Relaxed structures from a DFT study of Pd2Al3 (P-3m1); D513 structure, in shear on (10-11) along [-12-10]

They can include metastable forms, forms that only their symmetry keeps from distorting, and reference structures, such as a clean host or a free molecule. Many lattices were held, and may come from another functional.

The crystal (Pd2Al3), relaxed in r2SCAN with its shear strain held at 1.4% and its other strains free:
{"group": "P-1", "cell": {"a": 4.193, "b": 4.215, "c": 5.16, "alpha": 89.57, "beta": 89.79, "gamma": 60.51}, "sites": [["Al", "1a", 0, 0, 0], ["Al", "2i", 0.3333, 0.3311, 0.3543], ["Pd", "2i", 0.3333, 0.334, 0.8428]]}

The crystal (Pd2Al3), relaxed in r2SCAN with its shear strain held at 3.5% and its other strains free:
{"group": "P-1", "cell": {"a": 4.162, "b": 4.218, "c": 5.159, "alpha": 88.93, "beta": 89.5, "gamma": 61.27}, "sites": [["Al", "1a", 0, 0, 0], ["Al", "2i", 0.3331, 0.3276, 0.3543], ["Pd", "2i", 0.3334, 0.335, 0.8429]]}

The crystal (Pd2Al3), relaxed in r2SCAN with its shear strain held at 7% and its other strains free:
{"group": "P-1", "cell": {"a": 4.113, "b": 4.227, "c": 5.158, "alpha": 87.88, "beta": 89.06, "gamma": 62.55}, "sites": [["Al", "1a", 0, 0, 0], ["Al", "2i", 0.3319, 0.3223, 0.3546], ["Pd", "2i", 0.3339, 0.3367, 0.843]]}

The crystal (Pd2Al3), relaxed in r2SCAN with its shear strain held at 10.5% and its other strains free:
{"group": "P-1", "cell": {"a": 4.065, "b": 4.243, "c": 5.16, "alpha": 86.87, "beta": 88.74, "gamma": 63.82}, "sites": [["Al", "1a", 0, 0, 0], ["Al", "2i", 0.3301, 0.3174, 0.3551], ["Pd", "2i", 0.3344, 0.3379, 0.8429]]}

The crystal (Pd2Al3), relaxed in r2SCAN with its shear strain held at 14% and its other strains free:
{"group": "P-1", "cell": {"a": 4.016, "b": 4.264, "c": 5.166, "alpha": 85.87, "beta": 88.51, "gamma": 65.07}, "sites": [["Al", "1a", 0, 0, 0], ["Al", "2i", 0.3279, 0.3129, 0.3557], ["Pd", "2i", 0.3351, 0.3395, 0.8428]]}

The crystal (Pd2Al3), relaxed in r2SCAN with its shear strain held at 17.5% and its other strains free:
{"group": "P-1", "cell": {"a": 3.973, "b": 4.294, "c": 5.166, "alpha": 84.85, "beta": 88.28, "gamma": 66.3}, "sites": [["Al", "1a", 0, 0, 0], ["Al", "2i", 0.3252, 0.3091, 0.3569], ["Pd", "2i", 0.3358, 0.3406, 0.843]]}

The crystal (Pd2Al3), relaxed in r2SCAN with its shear strain held at 21% and its other strains free:
{"group": "P-1", "cell": {"a": 3.937, "b": 4.33, "c": 5.165, "alpha": 83.72, "beta": 88.12, "gamma": 67.47}, "sites": [["Al", "1a", 0, 0, 0], ["Al", "2i", 0.3218, 0.3063, 0.3582], ["Pd", "2i", 0.3365, 0.3421, 0.8436]]}

The crystal (Pd2Al3), relaxed in r2SCAN with its shear strain held at 28% and its other strains free:
{"group": "P-1", "cell": {"a": 3.853, "b": 4.459, "c": 5.151, "alpha": 81.75, "beta": 88.11, "gamma": 69.53}, "sites": [["Al", "1a", 0, 0, 0], ["Al", "2i", 0.3165, 0.3031, 0.362], ["Pd", "2i", 0.3381, 0.3426, 0.8462]]}

The crystal (Pd2Al3), relaxed in r2SCAN with its shear strain held at 31.5% and its other strains free:
{"group": "P-1", "cell": {"a": 3.797, "b": 4.538, "c": 5.157, "alpha": 81.12, "beta": 88.41, "gamma": 70.64}, "sites": [["Al", "1a", 0, 0, 0], ["Al", "2i", 0.316, 0.3022, 0.3643], ["Pd", "2i", 0.3395, 0.3417, 0.8474]]}

The crystal (Pd2Al3), relaxed in r2SCAN with its shear strain held at 24.5% and its other strains free:
{"group": "P-1", "cell": {"a": 3.902, "b": 4.377, "c": 5.163, "alpha": 82.62, "beta": 88.09, "gamma": 68.59}, "sites": [["Al", "1a", 0, 0, 0], ["Al", "2i", 0.3181, 0.3045, 0.36], ["Pd", "2i", 0.3375, 0.3429, 0.8447]]}

The crystal (Pd2Al3), relaxed in r2SCAN with its shear strain held at 25.69% and its other strains free:
{"group": "P-1", "cell": {"a": 3.883, "b": 4.403, "c": 5.161, "alpha": 82.38, "beta": 88.11, "gamma": 68.94}, "sites": [["Al", "1a", 0, 0, 0], ["Al", "2i", 0.3177, 0.3036, 0.3606], ["Pd", "2i", 0.338, 0.3427, 0.8449]]}

The crystal (Pd2Al3), relaxed in PBEsol with its shear strain held at 1.4% and its other strains free:
{"group": "P-1", "cell": {"a": 4.186, "b": 4.208, "c": 5.15, "alpha": 89.56, "beta": 89.79, "gamma": 60.5}, "sites": [["Al", "1a", 0, 0, 0], ["Al", "2i", 0.3333, 0.3309, 0.3548], ["Pd", "2i", 0.3333, 0.3342, 0.8443]]}

The crystal (Pd2Al3), relaxed in PBEsol with its shear strain held at 3.5% and its other strains free:
{"group": "P-1", "cell": {"a": 4.156, "b": 4.21, "c": 5.15, "alpha": 88.91, "beta": 89.48, "gamma": 61.26}, "sites": [["Al", "1a", 0, 0, 0], ["Al", "2i", 0.333, 0.3274, 0.3548], ["Pd", "2i", 0.3334, 0.3355, 0.8443]]}

The crystal (Pd2Al3), relaxed in PBEsol with its shear strain held at 7% and its other strains free:
{"group": "P-1", "cell": {"a": 4.106, "b": 4.221, "c": 5.149, "alpha": 87.86, "beta": 89.04, "gamma": 62.53}, "sites": [["Al", "1a", 0, 0, 0], ["Al", "2i", 0.3317, 0.3219, 0.3552], ["Pd", "2i", 0.3339, 0.3372, 0.8444]]}

The crystal (Pd2Al3), relaxed in PBEsol with its shear strain held at 10.5% and its other strains free:
{"group": "P-1", "cell": {"a": 4.058, "b": 4.236, "c": 5.151, "alpha": 86.83, "beta": 88.69, "gamma": 63.79}, "sites": [["Al", "1a", 0, 0, 0], ["Al", "2i", 0.3297, 0.3168, 0.3556], ["Pd", "2i", 0.3345, 0.3389, 0.8444]]}

The crystal (Pd2Al3), relaxed in PBEsol with its shear strain held at 14% and its other strains free:
{"group": "P-1", "cell": {"a": 4.012, "b": 4.258, "c": 5.153, "alpha": 85.78, "beta": 88.4, "gamma": 65.02}, "sites": [["Al", "1a", 0, 0, 0], ["Al", "2i", 0.3271, 0.3121, 0.3564], ["Pd", "2i", 0.3351, 0.3408, 0.8443]]}

The crystal (Pd2Al3), relaxed in PBEsol with its shear strain held at 17.5% and its other strains free:
{"group": "P-1", "cell": {"a": 3.969, "b": 4.288, "c": 5.154, "alpha": 84.69, "beta": 88.15, "gamma": 66.2}, "sites": [["Al", "1a", 0, 0, 0], ["Al", "2i", 0.3239, 0.3079, 0.3576], ["Pd", "2i", 0.3357, 0.3427, 0.8445]]}

The crystal (Pd2Al3), relaxed in PBEsol with its shear strain held at 21% and its other strains free:
{"group": "P-1", "cell": {"a": 3.935, "b": 4.325, "c": 5.15, "alpha": 83.52, "beta": 87.9, "gamma": 67.34}, "sites": [["Al", "1a", 0, 0, 0], ["Al", "2i", 0.3197, 0.3049, 0.3589], ["Pd", "2i", 0.3366, 0.3445, 0.8451]]}

The crystal (Pd2Al3), relaxed in PBEsol with its shear strain held at 28% and its other strains free:
{"group": "P-1", "cell": {"a": 3.883, "b": 4.44, "c": 5.124, "alpha": 80.79, "beta": 87.42, "gamma": 69.17}, "sites": [["Al", "1a", 0, 0, 0], ["Al", "2i", 0.3094, 0.3017, 0.3628], ["Pd", "2i", 0.3384, 0.3474, 0.8478]]}

The crystal (Pd2Al3), relaxed in PBEsol with its shear strain held at 31.5% and its other strains free:
{"group": "P-1", "cell": {"a": 3.839, "b": 4.524, "c": 5.112, "alpha": 79.83, "beta": 87.29, "gamma": 70.09}, "sites": [["Al", "1a", 0, 0, 0], ["Al", "2i", 0.307, 0.2999, 0.3648], ["Pd", "2i", 0.3405, 0.3464, 0.8492]]}

The crystal (Pd2Al3), relaxed in PBEsol with its shear strain held at 24.5% and its other strains free:
{"group": "P-1", "cell": {"a": 3.909, "b": 4.37, "c": 5.143, "alpha": 82.15, "beta": 87.69, "gamma": 68.34}, "sites": [["Al", "1a", 0, 0, 0], ["Al", "2i", 0.3145, 0.3033, 0.3609], ["Pd", "2i", 0.3373, 0.3464, 0.8465]]}

The crystal (Pd2Al3), relaxed in RPBE with its shear strain held at 1.4% and its other strains free:
{"group": "P-1", "cell": {"a": 4.254, "b": 4.276, "c": 5.236, "alpha": 89.56, "beta": 89.79, "gamma": 60.5}, "sites": [["Al", "1a", 0, 0, 0], ["Al", "2i", 0.3333, 0.3309, 0.3548], ["Pd", "2i", 0.3333, 0.3343, 0.8423]]}

The crystal (Pd2Al3), relaxed in RPBE with its shear strain held at 3.5% and its other strains free:
{"group": "P-1", "cell": {"a": 4.222, "b": 4.279, "c": 5.236, "alpha": 88.92, "beta": 89.49, "gamma": 61.26}, "sites": [["Al", "1a", 0, 0, 0], ["Al", "2i", 0.333, 0.3273, 0.3549], ["Pd", "2i", 0.3335, 0.3353, 0.8423]]}

The crystal (Pd2Al3), relaxed in RPBE with its shear strain held at 7% and its other strains free:
{"group": "P-1", "cell": {"a": 4.171, "b": 4.29, "c": 5.235, "alpha": 87.9, "beta": 89.06, "gamma": 62.54}, "sites": [["Al", "1a", 0, 0, 0], ["Al", "2i", 0.3318, 0.3217, 0.3552], ["Pd", "2i", 0.334, 0.3368, 0.8423]]}

The crystal (Pd2Al3), relaxed in RPBE with its shear strain held at 10.5% and its other strains free:
{"group": "P-1", "cell": {"a": 4.122, "b": 4.306, "c": 5.237, "alpha": 86.88, "beta": 88.72, "gamma": 63.81}, "sites": [["Al", "1a", 0, 0, 0], ["Al", "2i", 0.33, 0.3164, 0.3556], ["Pd", "2i", 0.3345, 0.3385, 0.8423]]}

The crystal (Pd2Al3), relaxed in RPBE with its shear strain held at 14% and its other strains free:
{"group": "P-1", "cell": {"a": 4.075, "b": 4.329, "c": 5.241, "alpha": 85.86, "beta": 88.46, "gamma": 65.05}, "sites": [["Al", "1a", 0, 0, 0], ["Al", "2i", 0.3276, 0.3117, 0.3563], ["Pd", "2i", 0.3351, 0.3401, 0.8422]]}

The crystal (Pd2Al3), relaxed in RPBE with its shear strain held at 17.5% and its other strains free:
{"group": "P-1", "cell": {"a": 4.031, "b": 4.36, "c": 5.242, "alpha": 84.82, "beta": 88.23, "gamma": 66.25}, "sites": [["Al", "1a", 0, 0, 0], ["Al", "2i", 0.3245, 0.3075, 0.3575], ["Pd", "2i", 0.336, 0.3416, 0.8423]]}

The crystal (Pd2Al3), relaxed in RPBE with its shear strain held at 21% and its other strains free:
{"group": "P-1", "cell": {"a": 3.997, "b": 4.396, "c": 5.239, "alpha": 83.59, "beta": 88.0, "gamma": 67.37}, "sites": [["Al", "1a", 0, 0, 0], ["Al", "2i", 0.3205, 0.3045, 0.3586], ["Pd", "2i", 0.3368, 0.3436, 0.8431]]}

The crystal (Pd2Al3), relaxed in RPBE with its shear strain held at 28% and its other strains free:
{"group": "P-1", "cell": {"a": 3.905, "b": 4.547, "c": 5.215, "alpha": 81.66, "beta": 87.54, "gamma": 69.27}, "sites": [["Al", "1a", 0, 0, 0], ["Al", "2i", 0.3151, 0.2977, 0.3613], ["Pd", "2i", 0.3405, 0.343, 0.8443]]}

The crystal (Pd2Al3), relaxed in RPBE with its shear strain held at 24.5% and its other strains free:
{"group": "P-1", "cell": {"a": 3.958, "b": 4.457, "c": 5.231, "alpha": 82.52, "beta": 87.82, "gamma": 68.39}, "sites": [["Al", "1a", 0, 0, 0], ["Al", "2i", 0.3171, 0.3017, 0.3602], ["Pd", "2i", 0.3382, 0.3441, 0.844]]}
